Simulation summary

crystal; space group; case; theory; remark; result
rhombohedral Ca4IrO6; R-3c, rhombohedral; O vacancy migration, path: the easiest; r2SCAN on a learned potential's paths; -; migration energy barrier 1.20 eV
La2O3; P-3m1; Au migration by the interstitial mechanism, hexagonal, charge -1; HSE06; In r2SCAN a form with the displaced host atom further from the guest, or the host further rearranged, lies up to 0.2 eV below the lowest compact form; migration energy in the (0 0 1) plane 0.91 eV
wurtzite BeO; -; migration of the Ga_Be–V_Be pair, q=-1; RPA+ on r2SCAN's orbitals; this method missed its lab check; diffusion barrier in the (0 0 1) plane 1.87 eV
rutile GeO2; -; Li_i migration, q=+1; CCSD(T) embedded in RPA+; "In this method r2SCAN's two structures are level within 0.03 eV, so they probably aren't its own minimum and saddle, and its own barrier may be higher; this method missed its lab check"; migration energy E_m parallel to [0 0 1] 0.01 eV